First-principles data

Compound, Case, Functional, Remark, Result
"HfO2(-111) (monoclinic, hydroxylated, terminal OH 2.3/nm², bridging OH 2.3/nm²)", "band of the Hf-Cl stretch of Cl bonded to Hf (mixed with the skeletal bend at Hf bonded to seven O; 2 modes per cell) at the reacting site after the step O-HfCl3* + H2O → O-HfCl2(OH)* + HCl (earlier: HfCl4 binds at O-H and loses Cl as HCl), supercell cross-section 1.3 nm²", GGA-PBEsol, "not checked against measurements; the product may have lower forms; less sure, as it couples to atoms that were held", IR intensity per cell from the dynamic dipole normal to the surface 17 km/mol
"SnO2:Sb (P42/mnm, 6.25% of the Sn sublattice, [Sb] = 1.7×10²¹ cm⁻³)", "without spin-orbit coupling, periodic arrangement of neutral dopant atoms, undoped bulk r2SCAN cell dimensions", r²SCAN, not checked against measurements, Fermi energy measured from the bottom of the conduction band 1.554 eV
pair of neutral Be atoms in vacuum, "energies in the center-of-mass system, collision at zero impact parameter, lowest state found", scalar-relativistic PBE0, not checked against measurements, minimum interatomic separation R_min in a collision at 1000 eV 0.1266 Å; minimum interatomic separation R_min in a collision at 3000 eV 0.0567 Å
wurtzite AlN containing 16.7 at.% indium relative to total cations, "(0001)-oriented film at -2% biaxial strain, single Al40In8N48 special quasirandom structure", GGA-PBEsol, not checked against measurements, a-axis length 3.115 Å; c-axis length 5.173 Å